Computed values

formula & method & binding energy E_bind [eV] & log₁₀(ΔV_th/mV) & log₁₀[J_g/(A/cm²)] & decimal logarithm of the random telegraph signal noise in µV \\
\hline
lone Zr in HfO2, 2 nm on 1.4 nm of SiO2 & VASP (HSE06 single points, Freysoldt) & 0.000 & -0.742 & -3.35 & 1.97 \\